We ran DFT (LDA) on the (010) surface of VW3 (Cmmm) (8.9 Å film) (remark: doubtful: it includes the strain energy of another functional's geometry) and found that its surface energy is 3.73 J m-2.
We ran DFT-PBEsol on the (112̄0) surface plane of Mg₄SeTe₃ (P3m1, No. 156) (11.3 Å thick) (remark: doubtful: it includes the strain energy of another functional's geometry) and found that its surface energy is 0.33 J m-2.
We ran SevenNet-0 (machine-learned potential) on the (112̄0) surface plane of GaAlSb₂ (R3m, No. 160) (8.6 Å thick) and found that its surface energy is 0.40 J m-2.
When the (100) surface plane of GaAlN₂ (Pmn2₁, No. 31) (7.9 Å thick) is calculated with PET-MAD-S 1.6 (machine-learned potential), the surface energy is 2.21 J m-2.
When the (010) surface plane of SiGe₂N₄ (P2₁/m, No. 11) (6.0 Å thick) is calculated with PET-OMAD-S (machine-learned potential), the surface energy is 2.24 J m-2.
We ran optB88-vdW on the (0001) surface plane of D019 Ni₃Sn (6.4 Å thick) (remark: doubtful: it includes the strain energy of another functional's geometry) and found that its surface energy is 1.69 J m-2.
When the (111) surface of Cs2GeCl6 (Fm-3m) (11.4 Å film) is calculated with PET-MAD-S 1.6 (machine-learned potential), the surface energy is 0.10 J m-2.
When the (112̄0) surface plane of Co₂NiSi₆ (P3̄m1, No. 164) (7.6 Å thick) is calculated with DFT-PBE, the surface energy is 1.58 J m-2.
When the (100) surface plane of VO₂(R) (9.1 Å thick) is calculated with DFT-PBE (remark: doubtful: it includes the strain energy of another functional's geometry), the surface energy is 0.59 J m-2.
When the (100) surface plane of SnP (I4mm, No. 107) (11.5 Å thick) is calculated with PET-OMAD-S (machine-learned potential), the surface energy is 0.74 J m-2.
We ran DFT-r2SCAN on the (112̄0) surface plane of hcp Re (6.9 Å thick) (remark: doubtful: it includes the strain energy of another functional's geometry) and found that its surface energy is 3.39 J m-2.
When the (110) surface plane of CsCl-type CoFe (7.9 Å thick) is calculated with DFT-PBEsol, the surface energy is 2.66 J m-2.
We ran r2SCAN+D3(BJ) on the (010) surface plane of InGaAs₂ (Cm, No. 8) (4.1 Å thick) (remark: doubtful: it includes the strain energy of another functional's geometry) and found that its surface energy is 0.61 J m-2.
When the (101̄1) surface plane of alpha-Zr (19.7 Å thick) is calculated with DFT-PBE, the surface energy is 1.57 J m-2. Experimentally, Zr (α (hcp), P63/mmc) has a mean surface energy of 1.9 J/m².
We ran DFT-PBE on the (110) surface plane of RuCoZnGe (F4̄3m, No. 216) (6.2 Å thick) (remark: doubtful: it includes the strain energy of another functional's geometry) and found that its surface energy is 1.66 J m-2.
When the (110) surface plane of CoAgAl₂ (P4/mmm, No. 123) (8.1 Å thick) is calculated with PET-OMat-S (machine-learned potential), the surface energy is 1.33 J m-2.
We ran DFT-PBEsol on the (110) surface plane of RuIrGeSi (P4mm, No. 99) (8.2 Å thick) and found that its surface energy is 1.44 J m-2.
We ran DFT (LDA) on the (100) surface of Li3Mo2AlO6 (C2/m) (4.5 Å film) and found that its surface energy is 2.72 J m-2.
When the (100) surface plane of GaAlAs₂ (Pmn2₁, No. 31) (10.1 Å thick) is calculated with PET-MAD-S 1.6 (machine-learned potential), the surface energy is 0.77 J m-2.
When the (100) surface plane of V₃B₂ (P4/mbm, No. 127) (8.6 Å thick) is calculated with DFT-PBE, the surface energy is 3.93 J m-2.
When the (110) surface plane of K₂NaAlF₆ (Fm3̄m, No. 225) (8.6 Å thick) is calculated with DFT-PBEsol, the surface energy is 0.51 J m-2.
We ran DFT-PBEsol on the (001) surface of Fe2Co3 (C2/m) (7.9 Å film) and found that its surface energy is 2.99 J m-2.
We ran PW91 on the (112̄0) surface plane of SnGe₂SeTe₂ (P3m1, No. 156) (6.3 Å thick) (remark: doubtful: it includes the strain energy of another functional's geometry) and found that its surface energy is 0.32 J m-2.
We ran MACE-MPA-0 (machine-learned potential) on the (11-20) surface of TaNbAsP (P3m1) (8.4 Å film) and found that its surface energy is 1.85 J m-2.
When the (010) surface plane of Ta₃CN₂ (Ama2, No. 40) (9.0 Å thick) is calculated with DFT-PBEsol, the surface energy is 3.83 J m-2.
When the (0001) surface plane of ilmenite MgTiO₃ (18.5 Å thick) is calculated with BLYP (remark: doubtful: it includes the strain energy of another functional's geometry), the surface energy is 0.98 J m-2.
When the (001) surface plane of AgP₂ (P2₁/c, No. 14) (10.7 Å thick) is calculated with PET-OMAD-S (machine-learned potential), the surface energy is 1.07 J m-2.
We ran DFT-PBEsol on the (112̄0) surface plane of rhombohedral GeTe (10.4 Å thick) (remark: doubtful: it includes the strain energy of another functional's geometry) and found that its surface energy is 0.41 J m-2.
We ran DFT-PBE on the (110) surface plane of B1 ZrN (9.7 Å thick) and found that its surface energy is 2.50 J m-2.
When the (11-20) surface of ZnSiN2 (R3m) (6.1 Å film) is calculated with DFT-PBEsol, the surface energy is 1.29 J m-2.
We ran DFT-PBEsol on the (010) surface plane of CaZrS₃ (Pnma, No. 62) (3.7 Å thick) and found that its surface energy is 0.45 J m-2.
We ran MACE-MPA-0+D3(BJ) (machine-learned potential) on the (112̄0) surface plane of Mg₃SSe₂ (P3m1, No. 156) (6.2 Å thick) and found that its surface energy is 0.68 J m-2.